- Li₂InBS₄ in I-4, #82: WC CBM effective mass 0.39 m_e